Compound, Case, Method, Remark, Result
CuAu(101) on ZnO(10−10) (wurtzite structure), -, r2SCAN+rVV10 with HSE06 band edges, -, electron barrier 0.52 eV
LaMg3(100)/ScNi2(100) junction, -, r2SCAN+rVV10, -, work of separation 2.52 J/m²; shortest distance across 2.42 Å; contact potential -1.18 eV
Sb2Te(0001) deposited on ferroelectric orthorhombic zirconia(100), -, r2SCAN+rVV10 with HSE06 band edges, this method failed a lab check: a barrier's change between two metals on one substrate, electron barrier 1.67 eV; hole barrier 3.83 eV
Fdd2 Ba3P4(010) on R-3m SmSI(0001), -, r2SCAN+rVV10 with HSE06 band edges, 4f levels left out, valence offset (film less substrate) 2.35 eV; conduction offset (film less substrate) 0.25 eV
junction between Mg0.75Cd0.25S and Hg0.1875Zn0.1875Mg0.625S grown on GaAs(001), -, HSE06 + SOC, -, electron barrier from the first layer into the second -0.364 eV; hole barrier from the first layer into the second -0.276 eV; calculated first layer's gap 3.705 eV; calculated second layer's gap 3.065 eV
tetragonal lead titanate (100)/tetragonal zirconia(001) junction, -, r2SCAN+rVV10, -, work of separation 1.60 J/m²; shortest distance across 1.92 Å; interface dipole -0.76 eV
Al3Ag on amorphous HfO2, -, r2SCAN meta-GGA, a learned potential made the glass, work function of the parted electrode 4.187 eV; unrelaxed work of separation 1.990 J/m²
Cmcm YSi(001) on I-42m Ag2BaGeS4(100), -, r2SCAN+rVV10, -, shortest distance across 2.27 Å; interface dipole -1.34 eV
"alumina/largely disordered RuSr interface, with 7 O/nm² at the interface", -, r2SCAN meta-GGA, a learned potential made the glass; this method failed its lab check, effective work function 3.247 eV
trigonal lanthanum oxide (01-11)/copper zinc germanium sulfide (001) junction, -, r2SCAN+rVV10 with HSE06 band edges, -, valence offset (film less substrate) -1.93 eV; conduction offset (film less substrate) 1.69 eV
aluminum tantalate/InGaSb2, -, r2SCAN with hybrid band edges, a learned potential made the glass; this method failed its lab check, electron barrier 2.535 eV; hole barrier 3.706 eV
zirconia/manganese interface, -, r2SCAN meta-GGA, a learned potential made the glass; this method failed a lab check: effective work function on HfO₂, effective work function 4.204 eV
"B in place of Si at the interface of CoSi2(111) on Si(111), type B", 0.65×10¹⁴ per cm², r2SCAN meta-GGA, another sort of site lies lower; the contact is strongly strained; an idealized interface; this method failed its lab check, segregation energy (from the interior of Si) -0.18 eV; segregation energy (from the interior of CoSi2) -0.81 eV
monoclinic HZO(102) [ferroelectric hafnia (210)]/ruthenium diphosphide (010) junction, -, r2SCAN+rVV10 with HSE06 band edges, -, valence offset (film less substrate) -1.86 eV; conduction offset (film less substrate) 2.81 eV
Pm-3m ErMg(111) on Pnnm OsAs2(010), -, r2SCAN+rVV10, this method failed a lab check: work of separation, work of separation 3.64 J/m²
AlGaAs2(100) [zincblende (110)]/AlInP2(100) [zincblende (110)] junction, -, r2SCAN+rVV10 with HSE06 band edges, not checked against measurements, valence offset (film less substrate) 0.45 eV; conduction offset (film less substrate) 0.01 eV